Computed values

Crystal & Symmetry & Functional & Result \\
\hline
CuIrNiBa & #160 & r²SCAN & average Bader volume of Ba 27.6 Å³; average Bader volume of Ni 15.1 Å³; average Bader volume of Ir 26.2 Å³; average Bader volume of Cu 15.0 Å³ \\
(NH$_{4}$)$_{2}$Ni(SO$_{4}$)$_{2}$·6H$_{2}$O & #14 & r2SCAN+U+rVV10 & average Bader volume of N 15.8 Å³; average Bader volume of H 2.0 Å³; average Bader volume of Ni 8.9 Å³; average Bader volume of S 3.6 Å³; average Bader volume of O 16.8 Å³ \\
Y2NiRh3As4 & P-4m2 & r²SCAN & average Bader volume of Y 15.5 Å³; average Bader volume of Ni 13.8 Å³; average Bader volume of Rh 18.8 Å³; average Bader volume of As 18.2 Å³ \\
AgCu$_{7}$ & #12 & r²SCAN & average Bader volume of Cu 11.8 Å³; average Bader volume of Ag 15.3 Å³ \\
Ag$_{2}$GeF$_{8}$ & #12 & r2SCAN+rVV10 & average Bader volume of Ag 15.2 Å³; average Bader volume of Ge 5.4 Å³; average Bader volume of F 13.2 Å³ \\
Cr$_{4}$ZrHf & #22 & r²SCAN & average Bader volume of Hf 16.3 Å³; average Bader volume of Zr 15.5 Å³; average Bader volume of Cr 16.3 Å³ \\
ZnCu$_{2}$F$_{8}$ & #14 & r²SCAN & average Bader volume of Cu 8.6 Å³; average Bader volume of Zn 8.3 Å³; average Bader volume of F 13.3 Å³ \\
Sc4Mg5Hf & P4/mmm & r²SCAN & average Bader volume of Sc 17.9 Å³; average Bader volume of Mg 21.7 Å³; average Bader volume of Hf 47.6 Å³ \\
Cu$_{4}$MgLa$_{5}$ & #123 & r²SCAN & average Bader volume of La 25.7 Å³; average Bader volume of Mg 29.2 Å³; average Bader volume of Cu 24.9 Å³ \\
BiRh$_{4}$Sc$_{3}$ & #166 & r²SCAN & average Bader volume of Sc 10.0 Å³; average Bader volume of Rh 21.1 Å³; average Bader volume of Bi 22.3 Å³ \\
ZrHfSi$_{2}$O$_{8}$ & #119 & r²SCAN & average Bader volume of Hf 9.5 Å³; average Bader volume of Zr 9.5 Å³; average Bader volume of Si 2.8 Å³; average Bader volume of O 13.2 Å³ \\
GaZr$_{2}$Si & #11 & r²SCAN & average Bader volume of Zr 15.7 Å³; average Bader volume of Ga 20.4 Å³; average Bader volume of Si 21.9 Å³ \\
Nb$_{2}$TaTe$_{2}$Se$_{4}$ & #156 & r2SCAN+rVV10 & average Bader volume of Ta 15.6 Å³; average Bader volume of Nb 14.2 Å³; average Bader volume of Te 32.8 Å³; average Bader volume of Se 28.5 Å³ \\
Hf$_{2}$SbAs & #160 & r²SCAN & average Bader volume of Hf 15.4 Å³; average Bader volume of Sb 30.7 Å³; average Bader volume of As 25.1 Å³ \\
Au$_{6}$CuPt & #123 & r²SCAN & average Bader volume of Pt 17.3 Å³; average Bader volume of Cu 11.5 Å³; average Bader volume of Au 17.3 Å³ \\
BiIn$_{2}$Pt$_{9}$ & #123 & r²SCAN & average Bader volume of Pt 17.5 Å³; average Bader volume of In 12.8 Å³; average Bader volume of Bi 16.4 Å³ \\